{"compound": "trigonal ordered Cd₀.₅Zn₀.₅Te", "space_group": "P3m1, #156", "system": "Te-on-Zn antisite defect, at the chemical potential limit most favorable to the defect", "method": "r²SCAN+rVV10 with HSE06 band edges", "remark": "further charges may be stable", "formation energy for EF in the middle of the band gap [eV]": 1.30}
{"compound": "half-Heusler TiPtGe", "space_group": "F-43m", "system": "Al on Ge's site, in the growth that favours it most", "method": "r²SCAN with HSE06 band edges", "formation energy for EF in the middle of the band gap [eV]": -0.23}